First-principles data

Crystal & Space group & System & Method & Remark & Result \\
\hline
Zr$_{2}$Ta$_{2}$AlC$_{3}$ & #156 & germanium-for-carbon substitution (site 4 of 6), 1/24 substitution & r2SCAN & - & density of states within about 0.4 eV of the Fermi level 0.326 states/eV per atom \\
CrTiZrN$_{3}$ & #107 & neutral chromium on the zirconium site, 30 atoms/cell & HSE06 & - & density of states within about 0.4 eV of the Fermi level 0.255 states/eV per atom; spin polarisation near the Fermi level -8.73 %; net spin moment of the cell 14.56 μB; largest spin moment on one atom 3.001 μB \\
NiAs-type nickel polonide & - & - & r2SCAN+rVV10 & - & density of states within about 0.4 eV of the Fermi level 0.615 states/eV per atom \\
B8 aluminum monophosphide & - & - & rMS-RPBEl & - & density of states within about 0.4 eV of the Fermi level 0.144 states/eV per atom \\
Nb$_{3}$Co & #223 & - & LDA & - & density of states within about 0.4 eV of the Fermi level 1.038 states/eV per atom \\
Ba3LaFe2O9 & P-3m1 & neutral Fe vacancy, 30-atom cell & WC & - & density of states within about 0.4 eV of the Fermi level 0.513 states/eV per atom; spin polarisation near the Fermi level -28.19 %; net spin moment of the cell 10.04 μB; largest spin moment on one atom 2.383 μB \\
MgPd$_{2}$As & #62 & neutral magnesium on the arsenic site, 32 atoms/cell & PBEsol & - & density of states within about 0.4 eV of the Fermi level 0.340 states/eV per atom \\
Y$_{4}$CNSe$_{2}$ & #10 & sulfur-for-nitrogen substitution, 1/4 substitution & HSEsol & - & density of states within about 0.4 eV of the Fermi level 0.232 states/eV per atom \\
In4Al2N3P3 & Cm & Se substituting for P (next to 2 Al and 2 In), 1 in 9 & optPBE-vdW & - & density of states within about 0.4 eV of the Fermi level 0.084 states/eV per atom \\
Y$_{2}$IrRh & #123 & gold-for-rhodium substitution, 1/8 substitution & r2SCAN+rVV10 & - & density of states within about 0.4 eV of the Fermi level 0.418 states/eV per atom \\
ZrAu$_{2}$Ga & #225 & cadmium-for-gold substitution, 1/16 substitution & TM & - & density of states within about 0.4 eV of the Fermi level 0.388 states/eV per atom \\
CoCuIn2 & P6/mmm & Mg substituting for In (next to 6 Cu), 1 in 18 & PBEsol & - & density of states within about 0.4 eV of the Fermi level 0.712 states/eV per atom; spin polarisation near the Fermi level -50.57 %; net spin moment of the cell 9.175 μB; largest spin moment on one atom 1.061 μB \\
Cu2MnGaSe4 & I-42m & neutral Ga-on-Cu antisite, 32-atom cell & PBEsol & - & density of states within about 0.4 eV of the Fermi level 0.253 states/eV per atom; spin polarisation near the Fermi level 72.08 %; net spin moment of the cell 18 μB; largest spin moment on one atom 3.961 μB \\
Ti$_{2}$TaNbC$_{4}$ & #139 & neutral carbon vacancy (next to 1 Nb, 1 Ta and 4 Ti), 32 atoms/cell & HSE06 & - & density of states within about 0.4 eV of the Fermi level 0.254 states/eV per atom \\
Y8CoAg2 & C2/m & - & LDA & - & density of states within about 0.4 eV of the Fermi level 1.032 states/eV per atom \\
TaNb$_{4}$Cu$_{4}$Si$_{4}$ & #87 & neutral niobium vacancy, 26 atoms/cell & mBEEF & - & density of states within about 0.4 eV of the Fermi level 0.396 states/eV per atom \\
Hf$_{3}$Ag & #223 & - & HSE06 & - & density of states within about 0.4 eV of the Fermi level 0.792 states/eV per atom \\
tetragonal SrCuO$_{2}$ & - & selenium-for-copper substitution, 1/8 substitution & r2SCAN & - & density of states within about 0.4 eV of the Fermi level 0.223 states/eV per atom \\
Al$_{3}$N$_{2}$As & #186 & neutral aluminum vacancy (next to 1 N), 48 atoms/cell & r2SCAN & - & density of states within about 0.4 eV of the Fermi level 0.067 states/eV per atom \\
IrNi$_{3}$Si$_{4}$ & #146 & - & AM05 & - & density of states within about 0.4 eV of the Fermi level 0.296 states/eV per atom \\
Hf$_{3}$ZrN$_{4}$ & #194 & - & PBEsol & - & density of states within about 0.4 eV of the Fermi level 0.255 states/eV per atom \\
Zr$_{5}$AlSn$_{2}$ & #15 & - & r2SCAN & - & density of states within about 0.4 eV of the Fermi level 0.893 states/eV per atom \\
Ti4Nb2CN5 & C2/m & O substituting for N (site 3 of 3), 1 in 15 & TM & - & density of states within about 0.4 eV of the Fermi level 0.406 states/eV per atom \\
ScHfZn$_{2}$ & #123 & neutral scandium vacancy, 32 atoms/cell & r2SCAN & - & density of states within about 0.4 eV of the Fermi level 0.715 states/eV per atom \\
MoWPt$_{4}$ & #191 & - & rMS-RPBEl & - & density of states within about 0.4 eV of the Fermi level 0.753 states/eV per atom \\
RuCo$_{4}$Cu$_{9}$ & #187 & rhodium-for-cobalt substitution (site 1 of 2), 25% Rh-doped & MVS & - & density of states within about 0.4 eV of the Fermi level 0.730 states/eV per atom; spin polarisation near the Fermi level -39.61 %; net spin moment of the cell 6.588 μB; largest spin moment on one atom 1.932 μB \\
Be$_{12}$Nb & #139 & neutral niobium on the beryllium site (12-fold site), 52 atoms/cell & BLYP & - & density of states within about 0.4 eV of the Fermi level 0.209 states/eV per atom \\
Ta3Nb5 & P4/mmm & neutral Ta vacancy (site 2 of 2), 32-atom cell & HSE06 & - & density of states within about 0.4 eV of the Fermi level 1.134 states/eV per atom \\
Pt2Ni6Ge3Si5 & Pm & neutral Ni vacancy (site 5 of 6), 32-atom cell & SG4 & - & density of states within about 0.4 eV of the Fermi level 0.321 states/eV per atom \\
Co3Al2Si & P4/mmm & Sn substituting for Al, 1 in 8 & r2SCAN & - & density of states within about 0.4 eV of the Fermi level 0.298 states/eV per atom; spin polarisation near the Fermi level 42.81 %; net spin moment of the cell 6.851 μB; largest spin moment on one atom 0.737 μB \\
SrAu$_{3}$Ag$_{2}$ & #191 & neutral strontium vacancy, 36 atoms/cell & SOGGA & doubtful & density of states within about 0.4 eV of the Fermi level 0.325 states/eV per atom \\
Y6Ga2O & Fm-3m & - & vdW-DF2 & - & density of states within about 0.4 eV of the Fermi level 0.906 states/eV per atom \\